HISS predicts that H at an interstitial site in amorphous Ga-Zn oxide (Ga:Zn = 2:1 at. ratio) (remark: a learned potential made the glass; leaves out levels buried in the valence band) has an inter-site standard deviation of the occupied Kohn-Sham eigenvalue of H, charge -1 of 0.34 eV.